* β-ZrF4 (-111) surface, ligand transfer F* + SiCl3(CH3) → Cl* + SiFCl2(CH3), which hands Cl to a top Zr atom (originally bonded to 6 F), in-plane supercell area: 1.80 nm2: transition-state theory on rev-vdW-DF2//r2SCAN+rVV10 (remark: r2SCAN+rVV10 missed its lab check on barriers) log10 of the rate of crossing the barrier in s⁻¹ (from the gas at 1 Torr, per free site, 150 °C) -6.6, log10 of the rate of crossing the barrier in s⁻¹ (from the gas at 1 Torr, per free site, 250 °C) -5.3, log10 of the rate of crossing the barrier in s⁻¹ (from the gas at 1 Torr, per free site, 350 °C) -4.4, log10 of the rate constant of crossing the barrier in s⁻¹ (from the adsorbed state, 150 °C) 0.5, log10 of the rate constant of crossing the barrier in s⁻¹ (from the adsorbed state, 250 °C) 2.6, log10 of the rate constant of crossing the barrier in s⁻¹ (from the adsorbed state, 350 °C) 4.1